DFT results

1. Mn3Se4 (No. 176), AFM stacking of FM (0001) layers: MS0 net magnetic moment μ 0.00 μB/atom